Computed values

FeNi4 (I4/m) by r²SCAN → nearest neighbours (Fe–Ni) 2.47 Å, nearest neighbours (Ni–Ni) 2.47 Å
Mg6PdSb2 (P-62m) by r²SCAN → nearest neighbours (Mg–Pd) 2.72 Å, nearest neighbours (Mg–Sb) 2.89 Å
Li3PuCl7 (Cm) by r2SCAN+U → nearest neighbours (Li–Cl) 2.29 Å, nearest neighbours (Pu–Cl) 2.60 Å
Ca6Pd2Ag (Immm) by r²SCAN → nearest neighbours (Pd–Pd) 2.78 Å, nearest neighbours (Ca–Pd) 2.88 Å, nearest neighbours (Pd–Ag) 3.06 Å, nearest neighbours (Ca–Ag) 3.27 Å
Rb3Ho2TmO6 (C2/m) by r²SCAN → nearest neighbours (Tm–O) 2.27 Å, nearest neighbours (Ho–O) 2.29 Å, nearest neighbours (Rb–O) 2.90 Å
LiH6I (Immm) by r2SCAN+rVV10 → nearest neighbours (H–H) 0.75 Å, nearest neighbours (Li–H) 2.15 Å, nearest neighbours (Li–I) 2.68 Å
Cs3PbNp3S8 (R-3m) by r2SCAN+rVV10 → nearest neighbours (Np–S) 2.73 Å, nearest neighbours (Pb–S) 2.94 Å, nearest neighbours (Cs–S) 3.48 Å
VCr5Rh6 (Immm) by r²SCAN → nearest neighbours (V–Rh) 2.54 Å, nearest neighbours (Cr–Rh) 2.59 Å, nearest neighbours (Cr–Cr) 2.67 Å
RbAgZrSe2S (P21/m) by r2SCAN+rVV10 → nearest neighbours (Ag–Se) 2.59 Å, nearest neighbours (Zr–S) 2.61 Å, nearest neighbours (Zr–Se) 2.66 Å, nearest neighbours (Rb–S) 3.32 Å
rubidium hydrogen selenate (RbHSeO4) (P212121) by r²SCAN → nearest neighbours (H–O) 1.02 Å, nearest neighbours (Se–O) 1.62 Å, nearest neighbours (Rb–O) 2.92 Å
MgCrF5 (P212121) by r2SCAN+U → nearest neighbours (Cr–F) 1.85 Å, nearest neighbours (Mg–F) 1.91 Å
In2AlSbSe6 (C2/c) by r2SCAN+rVV10 → nearest neighbours (Al–Se) 2.38 Å, nearest neighbours (In–Se) 2.52 Å, nearest neighbours (Sb–Se) 2.70 Å
Nb2MoSn (P42/mmc) by r²SCAN → nearest neighbours (Nb–Nb) 2.60 Å, nearest neighbours (Mo–Mo) 2.62 Å, nearest neighbours (Nb–Sn) 2.92 Å
Y2FePt4Si3 (P-4m2) by r²SCAN → nearest neighbours (Pt–Si) 2.34 Å, nearest neighbours (Fe–Pt) 2.46 Å, nearest neighbours (Y–Pt) 3.14 Å
Ba2GaSbO (P21/m) by r2SCAN+rVV10 → nearest neighbours (Ga–O) 1.90 Å, nearest neighbours (Ba–O) 2.52 Å, nearest neighbours (Ga–Sb) 2.92 Å
Ho2CdGe2 (P4/mbm) by r²SCAN → nearest neighbours (Ge–Ge) 2.49 Å, nearest neighbours (Cd–Ge) 2.88 Å, nearest neighbours (Ho–Ge) 2.92 Å
1212-type TlSr2CaCu2O7 by r²SCAN → nearest neighbours (Cu–O) 1.87 Å, nearest neighbours (Tl–O) 2.08 Å, nearest neighbours (Ca–O) 2.43 Å, nearest neighbours (Sr–O) 2.54 Å
Ba2GeSb2 (P21/c) by r2SCAN+rVV10 → nearest neighbours (Ge–Ge) 2.44 Å, nearest neighbours (Ge–Sb) 2.60 Å, nearest neighbours (Ba–Sb) 3.47 Å
Sr2SnN2 (Cmce) by r²SCAN → nearest neighbours (Sn–N) 2.07 Å, nearest neighbours (Sr–N) 2.56 Å
Li2TcF7 (C2/c) by r²SCAN → nearest neighbours (Li–F) 1.88 Å, nearest neighbours (Tc–F) 1.91 Å
Sc2Fe3Ru (R-3m) by r²SCAN → nearest neighbours (Fe–Fe) 2.50 Å, nearest neighbours (Fe–Ru) 2.54 Å, nearest neighbours (Sc–Ru) 2.94 Å
RbV2IO8 (C2/m) by r²SCAN → nearest neighbours (V–O) 1.61 Å, nearest neighbours (I–O) 2.05 Å, nearest neighbours (Rb–O) 2.98 Å
VMoB2 (Amm2) by r²SCAN → nearest neighbours (B–B) 1.82 Å, nearest neighbours (V–B) 2.26 Å, nearest neighbours (Mo–B) 2.29 Å
B2 CaCd (Pm-3m) by r²SCAN → nearest neighbours (Ca–Cd) 3.31 Å